Simulation summary

When cubic RhSbSe (P2$_{1}$3) is calculated with HSEsol, the formation energy per atom is -0.82 eV atom⁻¹. As measured, SrMoO3 (Pm-3m) has a formation enthalpy of -1280 kJ/mol. We ran r²SCAN+U on triclinic SrMoO$_{3}$ (strontium molybdenum trioxide) (P$\bar{1}$) and found that its formation energy per atom is -2.64 eV atom⁻¹. When tetragonal Cu$_{2}$SrSiP$_{3}$ (P4$_{2}$/mmc) is calculated with DFT-r2SCAN, the formation energy per atom is -0.46 eV atom⁻¹. We ran DFT-r2SCAN on LaLuS3 (Pnma) and found that its formation energy per atom is -2.44 eV atom⁻¹.